{"compound": "BuSH adsorbed on bare CoSi2(111), ending in a Si-Co-Si trilayer", "system": "non-dissociative adsorption, θ = 0.91 nm⁻²", "method": "r²SCAN+rVV10", "shortest S-Co bond length between adsorbate and surface [Å]": 2.25, "largest S-C bond length change upon adsorption [Å]": 0.033, "largest S-H bond length change upon adsorption [Å]": 0.014}
{"compound": "gas-phase ligand exchange between PtCl2(CO)2 and AlH3 to form PtHCl(CO)2 and AlH2Cl", "method": "ωB97X-D3(BJ)", "length of the new platinum–hydrogen bond in the first reaction product [Å]": 1.58, "Mayer bond order of the new Pt-H bond in the first product": 0.85, "Pt Hirshfeld charge (first product) [e]": 0.22, "d(Al–Cl) of the new bond in the second product [Å]": 2.10, "BO_Mayer(Al–Cl) of the new bond in product 2": 1.18, "Hirshfeld charge of the aluminum atom in the second product [e]": 0.52}
{"compound": "H2O(a) → OH(a) + H(a) on the Mo(110) surface with a preadsorbed oxygen density of 15.2 atoms/nm²", "system": "A = 1.12 nm²", "method": "harmonic transition-state theory on RPBE//rev-vdW-DF2", "remark": "the surface itself rearranges; the barrier may be too high, as the path starts above the reactants' lowest state; the layer rearranges into a higher form than its reference, and a lower one may exist", "log10(kf/s⁻¹) at 200 °C": -29.3, "log10(kf/s⁻¹) at 300 °C": -22.1, "log10(kf/s⁻¹) at 400 °C": -17.0, "log10 of the reverse rate constant in s⁻¹ at 300 °C, per site at unit coverages": -13.4}
{"compound": "2D SnSe (monolayer, SnS prototype)", "system": "at +2% strain along the armchair axis with the other axis held, uniform polarization reversal at fixed lattice", "method": "HSE06 on r²SCAN+rVV10 geometries", "remark": "not checked against measurements; not at this method's own saddle", "E_barrier (polarization switching) [meV per 4-atom cell]": 87.42}